crystal  space group  system  method  result
Mg2CdSnO4 (magnesium cadmium tin oxide)  Pm  -  rev-vdW-DF2  transverse acoustic velocity vT in polycrystalline form 2.637 km s⁻¹; elastic-constant Debye temperature TD 375.1 K
L12 Pd3Pt  Pm-3m  -  PBEsol  average volume per atom 14.7 Å³ per atom
Cs2CdPbBr6  Fm-3m  -1% biaxial strain in the (001) plane  PET-OMat-S (machine-learned potential)  elastic strain energy 1.158 meV/atom; average in-plane stress (tensile positive) -0.483 GPa
Cu-Zn compound CuZn4  C2/m  +3% uniaxial strain along [100], other dimensions held  PBE  theoretical electronic band gap 0.00 eV
Na2NbOsO6 (sodium niobium osmium oxide)  R-3  -  PBE  average DOS within approximately ±0.2 eV of the Fermi level 0.407 states/eV per atom
In3AlP3As  Aem2  +1% uniaxial strain along [010]  PBEsol  maximum distance from In to its first-shell neighbors 2.622 Å; mean lateral strain ε_lat -0.282 %
TiMo3Se4Te4  Pm  -1.2% biaxial strain in the (001) plane  rev-vdW-DF2  average DOS within approximately ±0.4 eV of the Fermi level 0.503 states/eV per atom; elastic strain energy 3.365 meV/atom; average in-plane stress (tensile positive) -1.813 GPa
Pd2InGe (palladium indium germanide)  Pmn2_1  -  r2SCAN  average volume per atom 17.6 Å³ per atom